Simulation summary

rhombohedral TiHf2NbC4 [R3m] by PBEsol => elastic constant C33 508.8 GPa, elastic constant C44 215.1 GPa, Poisson's ratio (Hill average) 0.200, longitudinal speed of sound in a polycrystal 7.333 km/s, transverse speed of sound in a polycrystal 4.489 km/s, elastic Debye temperature 656.8 K
orthorhombic La3NiSi3(010) surface [Imm2], 8.7 Å film by SevenNet-l3i5 (machine-learned potential) => surface energy 0.99 J/m²
tetragonal Rb2NaLaF6 [I4/m] by HISS => calculated smallest direct gap 9.649 eV
CaRuRhC2 [I-4m2], Mn substituting for Ru, 1 in 5 by r2SCAN-L (remark: doubtful: it includes the strain energy of another functional's geometry) => substitution energy -0.42 eV
monoclinic TaW2Mo8(001) surface [C2/m], 5.9 Å film by r2SCAN => work function 3.81 eV
monoclinic RbTi5Se8 [C2/m], V_Ti^× (site 3 of 3), 28-atom cell by HSE12s => density of states within about 0.4 eV of the Fermi level 0.330 states/eV per atom
monoclinic NbMoS2Se2 [Cm], two-dimensional crystal, 1 layer by rev-vdW-DF2 (remark: doubtful: it includes the strain energy of another functional's geometry) => formation energy -0.84 eV per atom
CaNb2O6 [C2/m] by SG4 => electron effective mass 1.18 electron masses
Hf2Nb2In [I4/mmm], Zn substituting for In, 1 in 5 by r2SCAN+SOC => density of states within about 0.4 eV of the Fermi level 0.857 states/eV per atom
triclinic SnSiS2Se2 [P1] by SCAN => electron effective mass 0.30 electron masses
orthorhombic Sr2AgGa3Ge4 [C222], Sb_Ge (site 1 of 3), 1 in 12 by BEEF-vdW => density of states within about 0.4 eV of the Fermi level 0.328 states/eV per atom
tetragonal BaCuN [P4_2/mmc] by PBEsol => density of states within about 0.4 eV of the Fermi level 0.313 states/eV per atom
rutile vanadium dioxide, S_O, 1 in 16 by PBEsol => substitution energy 3.94 eV
Mg2NiAg [P4/mmm], (110) surface, 6.5 Å film by HSE06 => work function 3.92 eV
Y2SnC [P63/mmc], (11-20) surface, 7.2 Å film by PBEsol (remark: doubtful) => density of states within about 0.2 eV of the Fermi level 0.517 states/eV per atom
monoclinic SrIrZnO5 [C2/c], V_O^× (site 1 of 3), 32-atom cell by PBEsol => density of states within about 0.4 eV of the Fermi level 0.574 states/eV per atom, spin polarisation near the Fermi level 2.16 %, net spin moment of the cell 0.283 μB, largest spin moment on one atom 0.349 μB
In6GaP5As2 [Cm], Sb substituting for As (site 1 of 2), 1 in 6 by B1WC => calculated widest gap near the Fermi level 0.563 eV, calculated gap between filled and empty levels 0.563 eV
rhombohedral CaCu2Si(10-10) surface [R-3m], 4.7 Å film by HSE06 => work function 2.98 eV
tetragonal BaMgPt2Zn [I-4m2], V_Mg^×, 25-atom cell by r2SCAN => mean outward shift of the defect site's first shell of neighbours 0.072 Å, largest shift of a host atom 0.164 Å
tetragonal TiRh2Al(100) surface [I4/mmm], 6.2 Å film by HISS => calculated band gap 0.00 eV
hexagonal Ca5ZnPb3 [P6_3/mcm] by LDA (remark: doubtful: it includes the strain energy of another functional's geometry) => formation energy -0.54 eV per atom
orthorhombic ruthenium diboride, C_B, 1 in 16 by PBEsol => substitution energy 1.98 eV
orthorhombic In2Ga3AsSb4(010) surface [Imm2], 4.4 Å film by r2SCAN+D4 => ionization energy 4.89 eV
hexagonal Zr5Pb3Sb [P6_3/mcm], In_Pb, 1 in 12 by HSE06 => substitution energy 0.10 eV
monoclinic ZnInGa(001) surface [C2/m], 17.9 Å film by HSE06 => work function 4.06 eV
trigonal La3Rh2In3 [P31m], In_Rh^×, 24-atom cell, from the pure elements by PBEsol => formation energy 0.71 eV
NbMn2S6, two-dimensional crystal by r2SCAN+rVV10 => density of states within about 0.4 eV of the Fermi level 0.339 states/eV per atom, spin polarisation near the Fermi level -41.76 %, largest spin moment on one atom 2.870 μB
KLiCu2Cl4 [I222], (001) surface, 12.0 Å film by HSE06 => calculated smallest direct gap 3.900 eV
CuFeSb, thin film exposing the (100) face, about 8 Å thick by r2SCAN => magnetic moment 0.90 μB per atom
cubic TiVFeCo(110) surface [F-43m], 4.1 Å film by r2SCAN (remark: doubtful) => mean distance to the nearest neighbour 2.388 Å, distance between the film's outermost nuclei 2.368 Å, shortest distance between two atoms 2.380 Å
cubic Zr6GaBi [Pm-3], Ge_Ga, 1 in 4 by PET-OMAD-S (machine-learned potential) => substitution energy -0.47 eV
Nb [Im-3m] by TM => density of states within about 0.4 eV of the Fermi level 1.462 states/eV per atom